First-principles data

RuMoNb6 (I4/mmm), (100) surface plane / r2SCAN+rVV10 / surface formation energy 2.87 J/m²
β-SrGeP2O8, (11-2) surface plane / r²SCAN / surface formation energy 0.69 J/m²
Ba2CuO3 (Immm), (110) surface / r2SCAN+rVV10 / surface formation energy 0.73 J/m²
Ir3RuO8 (Immm), (001) surface plane / r²SCAN / surface formation energy 1.65 J/m²
Ni3Mn2La (P6/mmm), (10-10) surface plane / r²SCAN / surface formation energy 1.52 J/m²
NaCl-type HgTe, (211) surface plane / r2SCAN+rVV10 (remark: perhaps lowered by a distortion) / surface formation energy 0.39 J/m²
CdHgCa2S4 (I-42m), (110) surface plane / r2SCAN+rVV10 / surface formation energy 0.56 J/m²
FeMn3Ge2 (Ibam), (011) surface plane / r2SCAN+rVV10 / surface formation energy 1.47 J/m²
V3AlO9 (C2/c), (111) surface plane / r2SCAN+rVV10 (remark: perhaps lowered by a distortion) / surface formation energy 0.77 J/m²
Pd3B (C2/m), (11-1) surface plane / r²SCAN / surface formation energy 1.49 J/m²
Sc2N (R-3m), (10-14) surface plane / r²SCAN / surface formation energy 1.31 J/m²
Ta3GaO9 (Pmc21), (100) surface plane / r²SCAN / surface formation energy 0.74 J/m²
Sn2AlZr5 (I4/mcm), (310) surface plane / PBEsol / surface formation energy 1.89 J/m²
CdMgGe2P4 (I-4), (116) surface plane / r²SCAN / surface formation energy 0.84 J/m²
Nb3KO8 (P21/c), (001) surface plane / r²SCAN / surface formation energy 0.42 J/m²
Ti6O (P-31c), (11-22) surface / r²SCAN / surface formation energy 2.07 J/m²
InPd3Sr2 (R-3m), (10-11) surface plane / r²SCAN / surface formation energy 0.76 J/m²
Be2CaTe3 (Cc), (001) surface plane / r²SCAN / surface formation energy 0.28 J/m²
Ir8Mn (I4/mmm), (301) surface plane / r²SCAN / surface formation energy 2.44 J/m²
α-Ge3N4, (10-12) surface plane / r²SCAN / surface formation energy 2.17 J/m²
Mg3SeS2 (Cc), (010) surface / r²SCAN / surface formation energy 0.60 J/m²
CoCu3Al6 (P3m1), (11-20) surface, no spin / r²SCAN / surface formation energy 1.46 J/m²
BaS3 (P-421m), (102) surface / r2SCAN+rVV10 / surface formation energy 0.56 J/m²
Nb13Pd3 (R-3m), (10-11) surface / r²SCAN / surface formation energy 2.42 J/m²